[vdW-DF2] BaLa8Ir4 (space group C2/m), (110) surface, 12.3 Å film: mean density of states in a window of roughly ±0.2 eV centred on EF = 0.878 states/eV per atom
[MGGAC] Ti5AlSn2 (space group No. 140), (101) face, 11.5 Å film: mean density of states in a window of roughly ±0.2 eV centred on EF = 1.045 states/eV per atom
[SG4] V6Ga2C (space group I4/mmm), (101) surface, 13.2 Å film: mean density of states in a window of roughly ±0.2 eV centred on EF = 0.841 states/eV per atom
[r2SCAN+SOC] Mg3Pd2In (space group No. 123), (110) face, 6.6 Å film: mean density of states in a window of roughly ±0.2 eV centred on EF = 0.281 states/eV per atom
[mBEEF] Ra2SrPtO6 (space group No. 225), (110) face, 6.1 Å film: mean density of states in a window of roughly ±0.2 eV centred on EF = 1.061 states/eV per atom
[r2SCAN+SOC] Sr2Rh3Sb4 (space group Fmmm): mean density of states in a window of roughly ±0.2 eV centred on EF = 0.582 states/eV per atom
[HSE06+D3(BJ)] NbNiTe5 (space group Cmcm), sheet, 1 layer: mean density of states in a window of roughly ±0.2 eV centred on EF = 0.219 states/eV per atom
[r2SCAN+rVV10] CaRhIrSn2 (space group No. 129): mean density of states in a window of roughly ±0.2 eV centred on EF = 0.486 states/eV per atom